Computed values

compound; space group; case; theory; result
half-Heusler PtTiGe; -; -0.5% biaxial strain in the (111) plane; r2SCAN meta-GGA; "strain-induced change in total energy 0.855 meV per atom; mean in-plane stress σ∥ (positive = tensile) -1.579 GPa"
tungsten molybdenum oxide (W3MoO12); Pmm2; -1.5% uniaxial strain along [010]; DFT (PBEsol); "strain-induced change in total energy 2.148 meV per atom; stress along the uniaxial loading direction (positive for tension) -3.275 GPa"
intermetallic Co9Cu5; P3m1; -1.6% biaxial strain in the (0001) plane; PET-OMat-S (machine-learned potential); "strain-induced change in total energy 7.162 meV per atom; mean in-plane stress σ∥ (positive = tensile) -6.611 GPa"
lanthanum yttrium oxide (La3YO6); R-3; -3% biaxial strain in the (0001) plane; DFT (PBE); "strain-induced change in total energy 15.85 meV per atom; mean in-plane stress σ∥ (positive = tensile) -4.698 GPa"
zinc cadmium telluride (ZnCd3Te4); P-43m; -2.4% uniaxial strain along [110]; DFT (PBE); "strain-induced change in total energy 2.486 meV per atom; stress along the uniaxial loading direction (positive for tension) -1.068 GPa"
diamond (C); -; +2.4% biaxial strain in the (001) plane; vdW-DF-cx; "strain-induced change in total energy 21.42 meV per atom; mean in-plane stress σ∥ (positive = tensile) 25.27 GPa"
3C-AlN; -; +2% uniaxial strain along [001]; CHGNet 0.3.0+D3(BJ) (machine-learned potential); "strain-induced change in total energy 1.423 meV per atom; stress along the uniaxial loading direction (positive for tension) 1.960 GPa"
Zn5SSe4; R3m; -0.5% biaxial strain in the (0001) plane; Stillinger-Weber (force field); "strain-induced change in total energy 0.418 meV per atom; mean in-plane stress σ∥ (positive = tensile) -0.609 GPa"